We ran r2SCAN ΔSCF on r2SCAN+rVV10 geometries on an N atom (in C8H20N2OTa; bonded to C and Ta, and to Hf of the surface) of the adsorbed product of the step O-Ta(NtBu)(NEt2)2* + H2O → O-Ta(NtBu)(NEt2)(OH)* + HNEt2 (earlier: Ta(NtBu)(NEt2)3 binds at O-H and loses NEt2 as HNEt2) on hydroxylated (-111) surface of monoclinic HfO2 with 2.3 terminal and 2.3 bridging OH groups per nm² (adsorbed at an areal density of 0.76/nm²) (remark: not checked against measurements; the product may have lower forms) and found that its core-level N 1s binding-energy shift (relative to N bonded to C and Ta in gaseous Ta(NtBu)(NEt2)3) is -0.07 eV, its initial-state part of the N 1s shift (relative to N bonded to C and Ta in gaseous Ta(NtBu)(NEt2)3) is 0.91 eV and its final-state (screening) part of the N 1s shift (relative to N bonded to C and Ta in gaseous Ta(NtBu)(NEt2)3) is -0.98 eV.